DFT results

Within r2SCAN+rVV10, the etch step (*O)3SiH + HCl(g) → (*O)2SiHCl + *OH (HCl breaking the Si-O back bond) on α-cristobalite SiO2(101) with 4.9 Si-H per nm² (1.63 nm² cell) (remark: charges from the smooth valence density) is found to have a summed Bader partial charge of the atoms supplied by the gas (transition state) of -0.04 e and a summed Bader partial charge of the atoms supplied by the gas (after reaction, before product desorption) of -0.09 e.